layered hexagonal GaN co-doped with 2.08 cat% Li and 4.17 cat% Si, held flat, cell and ions relaxed to zero stress, single Ga45Si2LiN48 SQS cell
functional: r2SCAN+rVV10
effective coordination number of N: 3.5
mean bond length of N: 1.929 Å

zinc blende Al0.75Sc0.25N with Si on 4.17% of the cation sites and C on 4.17% of the anion sites, stress-free, one quasi-random Al34Sc12Si2C2N46 cell
functional: r2SCAN+rVV10
effective coordination number of N: 3.8
mean bond length of N: 1.931 Å
effective coordination number of C: 3.8
mean bond length of C: 1.923 Å

layered hexagonal AlN co-doped with 12.5 cat% Mg and 12.5 cat% Ge, held flat, cell and ions relaxed to zero stress, single Al36Mg6Ge6N48 SQS cell
functional: r2SCAN+rVV10
effective coordination number of N: 4.5
mean bond length of N: 1.955 Å

layered hexagonal GaN co-doped with 8.33 cat% Ca and 8.33 cat% Si, held flat, 0% biaxial strain relative to the wurtzite phase's (0001) plane, one Ga40Ca4Si4N48 SQS cell
functional: r2SCAN+rVV10
effective coordination number of N: 3.1
mean bond length of N: 1.853 Å

hafnium-doped, cation-deficient Al0.75Sc0.25N, hexagonal BN-like polymorph with planarity enforced, 6.25% dopant and 2.08% compensating vacancies on cation sites, +1% biaxial strain relative to the wurtzite phase's (0001) plane, one Al32Sc12Hf3N48 SQS cell
functional: r2SCAN+rVV10
effective coordination number of N: 3.8
mean bond length of N: 1.936 Å

layered hexagonal AlN co-doped with 8.33 cat% Mg and 8.33 cat% Ti, held flat, +2% biaxial strain relative to the wurtzite phase's (0001) plane, one Al40Mg4Ti4N48 SQS cell
functional: r2SCAN+rVV10
effective coordination number of N: 4.1
mean bond length of N: 1.896 Å

zinc blende AlN with Be on 4.17% of the cation sites and Ge on 4.17% of the cation sites, stress-free, one quasi-random Al44Be2Ge2N48 cell
functional: r2SCAN+rVV10
effective coordination number of N: 4.0
mean bond length of N: 1.885 Å